First-principles data

Ir3Cu in Pmmm
functional: hybrid DFT (HSE06)
remark: without LO-TO splitting
maximum zone-center phonon frequency (no LO-TO splitting): 233 cm⁻¹

LuTiAl6 in P-6m2
functional: PET-OMat-S (machine-learned potential)
remark: without LO-TO splitting
maximum zone-center phonon frequency (no LO-TO splitting): 310 cm⁻¹

rhombohedral ordered Cd0.5Hg0.5Se in R3m
functional: DFT (PBEsol)
remark: without LO-TO splitting
maximum zone-center phonon frequency (no LO-TO splitting): 185 cm⁻¹

B20 AlPd, +1% biaxial strain in the (001) plane
functional: DFT (r2SCAN)
remark: without LO-TO splitting
maximum zone-center phonon frequency (no LO-TO splitting): 336 cm⁻¹

orthorhombic ordered In0.5Al0.5Sb in Pmmn
functional: DFT (PBEsol)
remark: without LO-TO splitting
maximum zone-center phonon frequency (no LO-TO splitting): 225 cm⁻¹

Co2Al2SnSi in Imma
functional: DFT (r2SCAN)
remark: without LO-TO splitting
maximum zone-center phonon frequency (no LO-TO splitting): 405 cm⁻¹

triclinic Ag2S3SeSiSr in P1, on the lattice of BaAg2SiS3Se
functional: PET-OMAD-S (machine-learned potential)
remark: without LO-TO splitting
maximum zone-center phonon frequency (no LO-TO splitting): 490 cm⁻¹

hexagonal HfNbP in P-62m
functional: DFT (PBEsol)
remark: without LO-TO splitting
maximum zone-center phonon frequency (no LO-TO splitting): 424 cm⁻¹

tetragonal B2NP in I-42d
functional: DFT (PBEsol)
remark: without LO-TO splitting
maximum zone-center phonon frequency (no LO-TO splitting): 924 cm⁻¹

Ag2ZnSiSe4 in I-4
functional: PET-OMAD-S (machine-learned potential)
remark: without LO-TO splitting
maximum zone-center phonon frequency (no LO-TO splitting): 386 cm⁻¹

orthorhombic FrLiMgSeTe in C222_1
functional: DFT (r2SCAN)
remark: without LO-TO splitting
maximum zone-center phonon frequency (no LO-TO splitting): 376 cm⁻¹

baddeleyite-type NNbO, +1.5% biaxial strain in the (010) plane
functional: DFT (PBEsol)
remark: without LO-TO splitting
maximum zone-center phonon frequency (no LO-TO splitting): 786 cm⁻¹

trigonal In2NP in P3m1, +1.5% biaxial strain in the (0001) plane
functional: DFT (r2SCAN)
remark: without LO-TO splitting
maximum zone-center phonon frequency (no LO-TO splitting): 540 cm⁻¹

cubic CsF6FrPb2 in Fm-3m, -2.4% biaxial strain in the (111) plane
functional: B3LYP
remark: without LO-TO splitting
maximum zone-center phonon frequency (no LO-TO splitting): 416 cm⁻¹

tetragonal MoPdTi in P4/nmm
functional: DFT (PBEsol)
remark: without LO-TO splitting
maximum zone-center phonon frequency (no LO-TO splitting): 287 cm⁻¹

cubic K2O6TeTi in Fm-3m
functional: r²SCAN+D3(BJ)
remark: without LO-TO splitting
maximum zone-center phonon frequency (no LO-TO splitting): 839 cm⁻¹

tetragonal CaNiRhSn2 in I-4m2
functional: DFT (PBEsol)
remark: without LO-TO splitting
maximum zone-center phonon frequency (no LO-TO splitting): 235 cm⁻¹

rhombohedral CoF6Lu in R-3
functional: PET-OMat-S (machine-learned potential)
remark: without LO-TO splitting
maximum zone-center phonon frequency (no LO-TO splitting): 613 cm⁻¹

BaMgAl in I4/mmm, +2% uniaxial strain along [110], other dimensions held
functional: DFT (r2SCAN)
remark: without LO-TO splitting
maximum zone-center phonon frequency (no LO-TO splitting): 284 cm⁻¹

tetragonal AuTiZr2 in P4/mmm
functional: hybrid DFT (HSE06)
remark: without LO-TO splitting
maximum zone-center phonon frequency (no LO-TO splitting): 242 cm⁻¹

trigonal Cd2Se3Zn in P3m1, -1% uniaxial strain along [0001]
functional: DFT (PBEsol)
remark: without LO-TO splitting
maximum zone-center phonon frequency (no LO-TO splitting): 231 cm⁻¹

Hg3Zn5S8 in P3m1
functional: DFT (PBEsol)
remark: without LO-TO splitting
maximum zone-center phonon frequency (no LO-TO splitting): 336 cm⁻¹

trigonal O6Sn2Zr in P-31m, on the lattice of ZrGe2O6
functional: rigid-ion Morse (force field)
remark: without LO-TO splitting
maximum zone-center phonon frequency (no LO-TO splitting): 1039 cm⁻¹

tetragonal Au2CuIn in I4/mmm
functional: DFT (r2SCAN)
remark: without LO-TO splitting
maximum zone-center phonon frequency (no LO-TO splitting): 156 cm⁻¹